First-principles data

Q: What does r2SCAN give for BaLa₉Al₂N₈ (P4/nmm)?
A: The surface energy of the most stable facet and termination is 0.30 J/m² and the work function of the most stable termination of the lowest-energy surface is 2.75 eV.

Task: estimate the r2SCAN result for Co₂Ir₃ (P6₃/mmc).
Answer: theoretical energy band gap 0.00 eV